Calculated properties

| Formula | Case | Functional | Remark | Transition level below conduction band (0/-1) [eV] | Transition level above valence band (0/-1) [eV] |
|---|---|---|---|---|---|
| O at an interstitial site in a-InGaZnO4 | at a site where it rests at charge 0 as a peroxide ion, with O bonded to Ga at 1.91 Å, In at 2.13 Å, and O bonded to In at 2.19 Å, In at 2.33 Å | r2SCAN meta-GGA | a learned potential made the glass; not checked against measurements, and a related check on crystals missed; a single hole may be bound too weakly; one site in one model | 0.75 | 0.70 |